Computed values

| Compound | Symmetry | Case | experiment | Method | Remark | Surface formation energy [J/m^2] |
|---|---|---|---|---|---|---|
| Rb5H4Cl | I4/mmm | (001) surface, 6.2 Å film | - | PBE+D3(BJ) | doubtful: it includes the strain energy of another functional's geometry | 0.16 |
| SnSTe | F-43m | (001) surface, 11.3 Å film | - | PBEsol | doubtful: it includes the strain energy of another functional's geometry | 0.31 |
| HfZrTiN3 | Imm2 | (0 1 0) slab, d_slab = 4.5 Å | - | r2SCAN | doubtful: it includes the strain energy of another functional's geometry | 1.60 |
| Cu2GeSe3 | Cc | (010) surface, 11.8 Å film | - | SevenNet-0 (machine-learned potential) | - | 0.28 |
| TeSe | P4/mmm | (1 1 0) slab, d_slab = 11.6 Å | - | PBE+D4 | - | 0.36 |
| KCaCO3F | P-6m2 | (11-20) surface, 7.7 Å film | - | PBE | - | 0.43 |
| Th3Si2 | P4/mbm | (1 0 1) slab, d_slab = 7.3 Å | - | r2SCAN | - | 1.56 |
| stishovite (silica) | - | (1 0 0) slab, d_slab = 6.4 Å | SiO2 (amorphous): mean surface energy 0.259 J/m² (296 K, heat of solution) | BKS (force field) | - | 3.02 |
| AgFeAs | P4/nmm | (0 0 1) slab, d_slab = 6.1 Å | - | SevenNet-l3i5 (machine-learned potential) | - | 0.32 |
| Ge2STe | R3m | (11-20) surface, 4.0 Å film | - | PBE | doubtful: it includes the strain energy of another functional's geometry | 0.10 |
| CaMg2 | P6_3/mmc | (10-10) slab, d_slab = 5.4 Å | - | r2SCAN | - | 0.69 |
| Rb4PtPdC4 | P-3m1 | (11-20) slab, d_slab = 10.7 Å | - | PBEsol | - | 0.33 |
| In2GaP2As | Imm2 | (1 0 0) slab, d_slab = 4.2 Å | - | PBE | - | 0.44 |
| Mg2Cu | Fddd | (0 1 0) slab, d_slab = 6.7 Å | - | r2SCAN | - | 1.11 |
| ordered AlP0.5As0.5 | R3m | (11-20) slab, d_slab = 13.9 Å | - | PBEsol | doubtful: it includes the strain energy of another functional's geometry | 0.88 |
| RhNiAs | P4/nmm | (100) surface, 7.1 Å film | - | PET-MAD-S 1.6 (machine-learned potential) | - | 1.59 |
| Sc3Cd | P6_3/mmc | (0001) slab, d_slab = 7.8 Å | - | WC | doubtful: it includes the strain energy of another functional's geometry | 1.31 |
| ordered GaP0.5As0.5 | P3m1 | (11-20) slab, d_slab = 3.9 Å | - | PBEsol | - | 0.58 |
| antifluorite Mg2Ge | Fm-3m | (111) surface, 7.4 Å film | - | PBE | - | 0.57 |
| FeAs2 | Pnnm | (100) surface, 5.2 Å film | - | SevenNet-l3i5 (machine-learned potential) | - | 0.75 |
| Cu6Zn | C2/m | (1 0 0) slab, d_slab = 15.4 Å | - | PET-OMat-S (machine-learned potential) | - | 1.64 |
| InGaAsSb | R3m | (11-20) slab, d_slab = 6.5 Å | - | PBEsol | - | 0.45 |
| Zr2Co2In | P4/mbm | (1 0 0) slab, d_slab = 3.5 Å | - | PET-OMat-S (machine-learned potential) | - | 1.52 |
| Heusler LiAg2Sn | - | (1 1 0) slab, d_slab = 9.3 Å | - | PET-OMat-S (machine-learned potential) | - | 0.55 |
| zinc oxide | P4_2/mnm | (1 1 0) slab, d_slab = 9.8 Å | - | r2SCAN | - | 1.13 |
| WSiC2 | P3m1 | (11-20) slab, d_slab = 4.6 Å | - | optB86b-vdW | doubtful: it includes the strain energy of another functional's geometry | 2.36 |
| TiTaSi4 | F222 | (1 1 0) slab, d_slab = 4.2 Å | - | PBE | - | 1.93 |
| TiCuAl3 | P3m1 | (11-20) slab, d_slab = 4.2 Å | - | EAM (force field) | - | 1.01 |
| ordered Ga0.8Al0.2P | I-4m2 | (1 0 0) slab, d_slab = 5.8 Å | - | PBE | - | 0.83 |
| ZnSiS3 | Cc | (0 1 0) slab, d_slab = 11.1 Å | - | PBE | doubtful: it includes the strain energy of another functional's geometry | 0.41 |
| RbLi4La | P6/mmm | (11-20) slab, d_slab = 7.8 Å | - | revPBE | doubtful: it includes the strain energy of another functional's geometry | 0.26 |
| InGaAlAs3 | Imm2 | (1 0 0) slab, d_slab = 6.2 Å | - | PBEsol | - | 0.71 |